DFT results

GaTa2Cl6 (space group C2/m); r2SCAN+rVV10; shortest distance from Cl to its first shell of neighbours 2.487 Å; longest distance from Cl to its first shell of neighbours 2.548 Å
BClBrI (space group P2_1/m); HSE06+D3; shortest distance from Cl to its first shell of neighbours 1.728 Å; longest distance from Cl to its first shell of neighbours 1.728 Å
Si2HCl5 (space group P2_1/c); r2SCAN+D3(BJ); shortest distance from Cl to its first shell of neighbours 2.037 Å; longest distance from Cl to its first shell of neighbours 2.046 Å
C4H10Cl2N10Zn (space group C2/c); HSE06+D3; shortest distance from Cl to its first shell of neighbours 2.276 Å; longest distance from Cl to its first shell of neighbours 2.637 Å
C5H12Cl2N2Pd (space group P2_12_12_1); r2SCAN+rVV10 (remark: doubtful: two programs disagree under rVV10); shortest distance from Cl to its first shell of neighbours 2.312 Å